formula & symmetry & case & theory & remark & result \\
\hline
model native oxide of Cu: Cu$_{2}$O(100), bridging OH coverage 5.6 per nm² & - & reaction [C4H9O3P]H* + Ru(EtCp)2 → [C4H9O3P]Ru(EtCp)* + EtCpH (Ru(EtCp)2 = bis(ethylcyclopentadienyl)ruthenium) at a full inhibitor layer of butylphosphonic acid (bound by BuPO3H2 + OH* → PC4H10O3* + H2O; 5.6 per nm²), 1.43 nm² cell, gas at 10 Pa & transition-state theory on r²SCAN+rVV10 & not checked against measurements; a surface atom is drawn up, over an unknown barrier; crowded by its periodic images; from a constrained structure, not a true saddle; the final products' energy is unknown; with estimated vibrations & base-10 logarithm of the per-site net rate in s⁻¹ at 150 °C, assuming no competing reactions -94.4; base-10 logarithm of the per-site net rate in s⁻¹ at 250 °C, assuming no competing reactions -76.4; base-10 logarithm of the per-site net rate in s⁻¹ at 350 °C, assuming no competing reactions -64.2 \\
hcp Ru(0001) / 3.5 O atoms per nm² / fcc Rh(111) junction & - & listed from the bottom up, strained by up to 0.3%, close-packed rows parallel & r²SCAN & this method missed its lab check; an idealized interface; the parted faces rebuild; it has moments that may be an artifact; a lower structure may exist & work of separation at the weakest cut 3.31 J m⁻² \\
bare α-Al2O3(0001) & - & ordered monolayer of the carboxylic acid C11H5F17O2 (R-COOH → RCOO* + H*, R = 1H,1H,2H,2H-perfluorodecyl, H* on a surface anion), 2.56 molecules per nm², 1 per cell & r²SCAN+rVV10 on rev-vdW-DF2 geometries & this kind of calculation missed its lab check; such changes were mostly too negative & change in work function after coating, taken as the vacuum-level step with band bending neglected 0.40 eV \\
F⁻ + Al(OH)$_{2}$⁺ ion-pair channel of gas-phase AlF(OH)$_{2}$ under electron impact & - & - & CCSD(T)//ωB97X-D3(BJ) & not checked against measurements; a structure keeps a stray imaginary mode & thermodynamic energy threshold E$_{thr}$ at 0 K 10.70 eV \\
B-Ta$_{2}$O$_{5}$ & - & Al in an interstitial position & HSE06 & a lower state may be missing; the host's gap is unsure; this method missed its lab check & charge-state transition level (3+/2+) referenced to the VBM 4.26 eV; charge-state transition level (3+/2+) under the CBM 0.50 eV \\
2H-MoS$_{2}$ & P6$_{3}$/mmc & P replacing Mo & r²SCAN+rVV10 with HSE06 band edges & such peaks were too low in GaN; this method missed its lab check on levels & PL peak position for radiative electron capture by the 0 charge state 1.01 eV \\
thermal-mode ALD Ru on Ru(0001) (precursor: RuCl4, co-reactant: H2) & - & doses: 10 Pa for 2 s then 100 Pa for 10 s, with 5 s purges & a mean-field microkinetic model on optB88-vdW//rev-vdW-DF2 (worse than guessing on published processes) & this model missed its lab check; no growth of Ru; that may be false, as this functional puts deposition too far uphill & net growth per cycle (GPC) of Ru at 100 °C 0.00 atoms/nm² \\
aqueous reaction with reactants H$_{2}$O and GeH$_{2}$(GeH$_{3}$)$_{2}$ and products H$_{2}$ and GeH(OH)(GeH$_{3}$)$_{2}$ & - & undissociated molecules at 1 mol/L in pure water, no explicit solvent & ωB97M-V/SMD//B3LYP-D4 & checked against only a few measurements & reaction free energy at 25 °C 6.4 kJ/mol; ΔE$_{rxn}$ (electronic) 19.8 kJ/mol \\
amorphous InGaZnO4 of low density (5.53 g/cm³) & - & In atom (neighbours O at 2.10, 2.11, 2.12, 2.14 and 2.23 Å; nearest metal Ga at 2.94 Å; 2.54 Å from the defect) at an O vacancy (charge +1; the missing O was bonded to 2 In, 1 Ga and 1 Zn; nearest metals Ga at 1.7 Å, Zn at 2.0 Å, In at 2.5 Å, In at 2.9 Å and Ga at 3.2 Å) & HSE06 on r²SCAN geometries & not checked against measurements; a learned potential made the glass; this method's Ga and In couplings were 30 to 70% too small in two measured radicals; the isotropic part lacks core polarization; this form is never the stable one in HSE06 & ¹¹⁵In isotropic hyperfine coupling constant 122 MHz; A$_{min}$(¹¹⁵In) (hyperfine principal value of smallest magnitude) 112 MHz; second-strongest principal hyperfine coupling to the indium-115 nucleus 113 MHz; strongest principal hyperfine coupling to the indium-115 nucleus 142 MHz \\
NiSi & Pnma & V on Ni's site & r²SCAN + defect scattering theory & not checked against measurements & direction-averaged residual resistivity per atomic percent in the dilute limit 29.8 μΩ cm per at.%; residual resistivity increase per at.% of defects along [100], dilute limit 24.7 μΩ cm per at.%; specific residual resistivity along the b axis (dilute limit) 29.9 μΩ cm per at.%; out-of-plane (c-axis) residual resistivity per at.%, dilute limit 34.7 μΩ cm per at.% \\
OH-covered wurtzite CoO(0001) (5.7 bridging OH/nm²) as a model for the native oxide on Co & - & reaction [C6H5N]H* + Hf(NMe2)4 → [C6H5N]Hf(NMe2)3* + HNMe2 (Hf(NMe2)4 = tetrakis(dimethylamido)hafnium) at a full inhibitor layer of aniline (bound by aniline + OH* → C6H6N* + H2O; 3.6 per nm²), 1.40 nm² cell, gas at 10 Pa & transition-state theory on r²SCAN+rVV10 & not checked against measurements; with estimated vibrations & base-10 logarithm of the per-site net rate in s⁻¹ at 150 °C, assuming no competing reactions -29.0; base-10 logarithm of the per-site net rate in s⁻¹ at 250 °C, assuming no competing reactions -24.9; base-10 logarithm of the per-site net rate in s⁻¹ at 350 °C, assuming no competing reactions -22.1 \\
bilayer of WSSe (S-W-Se from the bottom) on MoSe2 in AbA AbA stacking & - & sites lettered from the bottom, anions in capitals, strained to a common lattice & rev-vdW-DF2 & not checked against measurements; sensitive to the choice of valence shells & total energy relative to the AbA BcB configuration 77.95 meV per unit cell; d$_{int}$ (distance between the layers' facing atomic planes) 3.709 Å \\